At the HSE06 level, a Bi atom occupying a Ge lattice site (site 6 of 6) in SnSi6CGe6 in Cm, monoclinic (sublattice concentration 1/18) shows an electronic density of states near the Fermi level (within about 0.4 eV) of 0.054 states/eV per atom. At the HSE06 level, a Se atom occupying a S lattice site (next to 1 Mg and 3 Ti) in Mg2ScTi3S8 in R-3m, rhombohedral (sublattice concentration 1/16) (remark: doubtful: the average over energy may be far from the value at the Fermi level itself, and can even change the other way) shows an electronic density of states near the Fermi level (within about 0.4 eV) of 0.383 states/eV per atom. According to r2SCAN+SOC, a neutral Ag vacancy (site 3 of 3) in Ba6Ag5Ga in C2/m (24-atom cell) has an electronic density of states near the Fermi level (within about 0.4 eV) of 0.790 states/eV per atom. According to r2SCAN+rVV10, a neutral Al vacancy defect (next to 10 Al and 1 Mn) in MnCoAl12 in Amm2, orthorhombic (42-atom supercell) has an electronic density of states near the Fermi level (within about 0.4 eV) of 0.301 states/eV per atom. At the PBEsol level, a neutral Au vacancy in TiAuIn2 in P4/mmm (32-atom cell) shows an electronic density of states near the Fermi level (within about 0.4 eV) of 0.598 states/eV per atom. At the GFN1-xTB (tight binding) level, Zr4Pt8S12AsSe11 in P3m1, trigonal shows an electronic density of states near the Fermi level (within about 0.4 eV) of 0.278 states/eV per atom. According to HSE06, a neutral Y vacancy (next to 2 As, 1 Ga and 3 Se) in Y6GaAs2Se3 in C2/m (36-atom cell) has an electronic density of states near the Fermi level (within about 0.4 eV) of 0.223 states/eV per atom. According to LDA, a neutral Pd vacancy defect in PdCuZn2 in P4/mmm, tetragonal (32-atom supercell) has an electronic density of states near the Fermi level (within about 0.4 eV) of 0.320 states/eV per atom. According to r2SCAN, a neutral O interstitial in VCr3 in P4/mmm, tetragonal (32-atom supercell) has an electronic density of states near the Fermi level (within about 0.4 eV) of 0.596 states/eV per atom. At the HSE06 level, a neutral Pd-on-Mg antisite in MgPt6Pd in Fm-3m, cubic (32-atom supercell) shows an electronic density of states near the Fermi level (within about 0.4 eV) of 0.854 states/eV per atom. According to HSE12s, a Fe atom occupying a Si lattice site in barium silicide (BaSi2) in P6/mmm, hexagonal (sublattice concentration 1/24) has an electronic density of states near the Fermi level (within about 0.4 eV) of 0.398 states/eV per atom, a spin polarization ratio near the Fermi energy of -4.24 %, a total magnetic moment per cell of 3.245 μB and a highest spin moment of any atom of 3.475 μB. According to HSE12s, Co4PtNi8 in C2/m has an electronic density of states near the Fermi level (within about 0.4 eV) of 0.308 states/eV per atom and a spin polarization ratio near the Fermi energy of -32.66 %.